Computed values

NbMo intermetallic (Pm-3m)
functional: MACE-MPA-0 (machine-learned potential)
V/N: 16.9 Å3/atom

LuAlHfO5 (Amm2), at 2 GPa
functional: r2SCAN
lattice parameter a: 10.39 Å
unit-cell edge length b: 3.835 Å
c-axis lattice parameter: 10.30 Å
crystallographic density Dx: 7.455 g/cc
average nearest-neighbor distance ⟨dNN⟩: 1.970 Å
shortest bond length from O to its first coordination sphere: 1.840 Å

ZrTiN2O (Cc), (001) biaxial strain, ε = -3%
functional: PBE
V/N: 11.4 Å3/atom

K5AuAs2 (potassium gold arsenide) (P6_3/mmc), (10-10) biaxial strain, ε = +0.8%
functional: HSE06@PBE
theoretical direct band gap: 1.009 eV

Ag3Cu3SnSb (silver copper tin antimonide) (Pmm2)
functional: PBE
near-Fermi-level density of states (DOS, window half-width ≈ 0.2 eV): 0.208 states/eV per atom

TaRuO4 (tantalum ruthenium oxide) (P2_1/c)
functional: PBEsol
remark: doubtful
near-Fermi-level density of states (DOS, window half-width ≈ 0.4 eV): 0.535 states/eV per atom
spin polarization P close to the Fermi level: -30.90 %

GeSi2O6 (C2), (100) biaxial strain, ε = +0.8%
functional: PBEsol
total energy per atom referenced to zero strain: 0.196 meV per atom
average in-plane stress (σxx + σyy)/2 (tensile > 0): 0.647 GPa

Al5GaN6 (aluminum gallium nitride) (P31m)
functional: PBE
hole effective mass mh* harmonically averaged over directions: 0.637 m_e
VRH shear modulus G: 117.4 GPa
modulus of elasticity (Hill average): 291.9 GPa
elastic stiffness coefficient c11: 363.4 GPa
elastic stiffness coefficient c12: 124.4 GPa

ferrous chloride (R-3m)
functional: r²SCAN+rVV10
near-Fermi-level density of states (DOS, window half-width ≈ 0.2 eV): 0.723 states/eV per atom
average vF: 1.638 10⁵ m/s
spin polarization P close to the Fermi level: -100 %
maximum atom-resolved spin moment: 3.610 μB
experiment: ordered moment 4.4 μB (hexagonal, for Fe, neutron diffraction)

Ti3Mo2Cu5 intermetallic (P3m1)
functional: EAM (force field)
elastic stiffness coefficient c44: 34.37 GPa
Poisson's ratio from the Hill-averaged bulk and shear moduli: 0.369
polycrystalline longitudinal sound velocity: 4.539 km s⁻¹
polycrystalline shear wave velocity: 2.071 km s⁻¹
Debye temperature from elastic wave velocities: 281.0 K

AlB2-type NbB2 (P6/mmm), +2% uniaxial strain along [0001]
functional: r2SCAN
near-Fermi-level density of states (DOS, window half-width ≈ 0.2 eV): 0.345 states/eV per atom
average vF: 8.449 10⁵ m/s
total energy per atom referenced to zero strain: 4.036 meV per atom
axial stress under uniaxial loading (tensile positive): 6.570 GPa

ordered In0.5Ga0.5P (Pmn2_1), [001], [100] shear strain component = +4.5%
functional: PBEsol
total energy per atom referenced to zero strain: 4.621 meV per atom
τ: 1.452 GPa

ordered Hf0.5Ti0.5O2 (C2/m), +2.4% biaxial strain in (001), no Poisson relaxation
functional: PBEsol
average in-plane stress (σxx + σyy)/2 (tensile > 0): 9.275 GPa

vanadium dioxide (P4_2/mnm), cell parameters taken from NbO2
functional: PBEsol
near-Fermi-level density of states (DOS, window half-width ≈ 0.2 eV): 0.671 states/eV per atom
spin polarization P close to the Fermi level: 98.99 %
maximum atom-resolved spin moment: 0.881 μB

Mn2FePd9 intermetallic (P4/mmm), cell parameters taken from Mn2FeNi9
functional: WC
net magnetization: 1.00 μ_B/atom

VGe2Sb (R3m)
functional: PBEsol
near-Fermi-level density of states (DOS, window half-width ≈ 0.2 eV): 0.748 states/eV per atom
average vF: 2.509 10⁵ m/s